Computed values

the gas-phase abstraction HfF4 + H → HfF3 + HF; ωB97X-D3(BJ); distance between the Hf and F atoms of the reacting bond in the first reactant 1.90 Å; BO_Mayer(Hf–F) of the reacting bond in reactant 1 0.98; Hf Hirshfeld charge (first reactant) 1.07 e